Simulation summary

Within r2SCAN+rVV10, H-covered W(110) at a coverage of 3.5 H atoms/nm², starting from the clean surface (surface unit cell of 0.85 nm²) (remark: from a provisional projection) is found to have a mean ICOHP of the intact back bonds to W before the modification (surface W bonded to 1 H of the added atoms) of -2.60 eV and a mean ICOHP of the intact back bonds to W after the modification (surface W bonded to 1 H of the added atoms) of -2.51 eV.